DFT results

| Compound | Case | Functional | Remark | Result |
|---|---|---|---|---|
| amorphous In-Ga-Zn oxide (In:Ga:Zn = 2:3:1) | O atom (bonded to 2 Ga at 1.77 to 1.82 Å), defect-free, quenched sample 7 | HSE06 on r2SCAN geometries | such values missed their lab check; a learned potential made the glass | quadrupole coupling C_Q of ¹⁷O 5.55 MHz |
| a-In–Ga–Zn–O with cation ratio In:Ga:Zn = 3:2:1 | O atom (bonded to 1 In, 1 Ga and 2 Zn; 3.88 Å from the defect) at interstitial H (charge +1; as a hydroxyl; nearest metals In at 2.5 Å, Zn at 2.5 Å, Zn at 2.8 Å, In at 2.9 Å and In at 3.0 Å) | LAK on r2SCAN geometries | such values missed their lab check; a learned potential made the glass | quadrupole coupling C_Q of ¹⁷O -3.34 MHz |
| amorphous ternary oxide containing indium and zinc in a mole ratio of 5 to 1 | O atom (bonded to 4 In at 2.14 to 2.26 Å), sample 6, generated by quenching, no defect introduced | r2SCAN | such values missed their lab check; a learned potential made the glass | quadrupole coupling C_Q of ¹⁷O 2.53 MHz; field-gradient asymmetry η 0.67 |
| amorphous In-Ga-Zn oxide (In:Ga:Zn = 1:2:1) | O atom (bonded to 1 In and 2 Ga; 3.45 Å from the defect) at an O vacancy holding one H (charge +1; as H on metal; the missing O was bonded to 1 In, 1 Ga and 1 Zn; nearest metals Zn at 2.0 Å, Ga at 2.0 Å, In at 2.9 Å, Ga at 3.1 Å and Ga at 3.2 Å) | HSE06 on r2SCAN geometries | such values missed their lab check; a learned potential made the glass | quadrupole coupling C_Q of ¹⁷O 5.29 MHz |
| a-In–Ga–Zn–O with cation ratio In:Ga:Zn = 4:1:1 | O atom (bonded to 2 In and 1 Ga; 3.36 Å from the defect) at interstitial H (charge +1; as a hydroxyl; nearest metals Zn at 2.4 Å, Ga at 2.5 Å, In at 2.6 Å, In at 2.8 Å and In at 2.9 Å) | LAK on r2SCAN geometries | such values missed their lab check; a learned potential made the glass | quadrupole coupling C_Q of ¹⁷O 5.22 MHz |
| amorphous ternary oxide containing indium and gallium in a mole ratio of 1 to 5 | O atom (bonded to 3 Ga; 2.61 Å from the defect) at an O vacancy holding one H (charge +1; as H on metal; the missing O was bonded to 3 Ga; nearest metals Ga at 1.8 Å, Ga at 1.9 Å, Ga at 2.2 Å, Ga at 3.6 Å and Ga at 3.8 Å) | r2SCAN | such values missed their lab check; a learned potential made the glass | quadrupole coupling C_Q of ¹⁷O 5.28 MHz; field-gradient asymmetry η 0.50 |
| amorphous Ga-Zn oxide (Ga:Zn = 1:5) | O atom (bonded to 4 Zn; 3.34 Å from the defect) at an O vacancy holding two H (charge 0; as two H on metals; the missing O was bonded to 1 Ga and 3 Zn; nearest metals Zn at 1.6 Å, Ga at 2.0 Å, Zn at 2.2 Å, Zn at 2.3 Å and Ga at 3.3 Å) | r2SCAN | such values missed their lab check; a learned potential made the glass | quadrupole coupling C_Q of ¹⁷O 2.09 MHz; field-gradient asymmetry η 0.67 |
| amorphous In-Ga oxide (In:Ga = 2:1) | O atom (bonded to 2 In and 1 Ga; 3.27 Å from the defect) (the higher in coupling of 2 such) at an O vacancy holding one H (charge -1; as H on metal; the missing O was bonded to 1 In and 2 Ga; nearest metals In at 1.7 Å, Ga at 1.9 Å, Ga at 2.4 Å, In at 3.2 Å and Ga at 3.4 Å) | HSE06 on r2SCAN geometries | such values missed their lab check; a learned potential made the glass; it may ionize in a larger cell; metals trap two of the electrons, and in HSE06 such forms are almost never as stable as charge +1 | quadrupole coupling C_Q of ¹⁷O 5.50 MHz |